Task: estimate the PET-OMat-S (machine-learned potential) result for Ni3Pt5CoFe [Cm, monoclinic].
Answer: ΔH_f -0.1 eV per atom

Task: estimate the RPA@r²SCAN result for CoMgNa2F6 [R3, rhombohedral].
Answer: ΔH_f -3.0 eV per atom

Q: What does BLYP give for V3HfC4 [R-3m, rhombohedral] (remark: doubtful: it includes the strain energy of another functional's geometry)?
A: The ΔH_f is -0.6 eV per atom.

Task: estimate the r²SCAN result for InTi3 [I4/mmm, tetragonal].
Answer: ΔH_f -0.2 eV per atom